Computed values

compound, space group, case, method, result
Fr2AgAsCl6, Fm-3m, (001) plane strained biaxially by -1.2%, r²SCAN, density 4.877 g cm⁻³; average distance from each atom to its closest neighbor 2.763 Å; smallest first-neighbour distance of silver 2.678 Å; d_max from Ag to its first coordination shell 2.795 Å; strain perpendicular to the (001) plane 1.249 %
CsRbKIrBr6, F-43m, -, HSE06, density 4.342 g cm⁻³; average distance from each atom to its closest neighbor 2.853 Å; a-axis lattice constant 11.24 Å; mean nearest-neighbour (NN) distance of cesium for a coordination number of 12 3.988 Å; mean nearest-neighbour (NN) distance of rubidium for a coordination number of 12 3.988 Å